DFT results

## manganese metatitanate (R3c, rhombohedral), external pressure of 2 GPa
r2SCAN results
calculated smallest valence-to-conduction band gap at the same k-point: 1.638 eV

## NiGa2Te4 (P-42m, tetragonal)
PBE results
ΔE_f: -0.20 eV/atom

## YGaAl2N4 (C2/m)
PET-MAD-S 1.6 (machine-learned potential) results
average volume per atom: 10.1 Å³ per atom

## Pb2ZrSnO6 (P4mm)
LDA results
hole effective mass m_h* harmonically averaged over directions: 0.645 m_e
total energy with respect to the Pmm2 structure: -6.38 meV atom⁻¹

## fluorite-type tin(IV) oxide
MS2 results
calculated E_gap: 0.45 eV
experimental value: SnO2 (rutile, P42/mnm): band gap = 3.59 eV

## hafnium(IV) silicate (Cmmm, orthorhombic), biaxial ε_∥ = +2.4%, (001) plane
PBE results
distance from hafnium to the furthest atom in its first coordination sphere: 2.179 angstrom
strain component in the direction normal to (001): -1.404 %

## cadmium(II) sulfide (P63mc, hexagonal), +3.6% [11-20]/[1-100] shear strain
PBE results
electron band mass: 0.12 m_e
experimental value: unstrained CdS (phase not stated): electron mass = 0.21 m_e (averaged effective mass)

## Ge2OF2 (C2/m, monoclinic), biaxial ε_∥ = -1.5%, (001) plane
r²SCAN+rVV10 results
strain energy per atom: 1.383 meV atom⁻¹
mean biaxial stress (tension positive): -0.547 GPa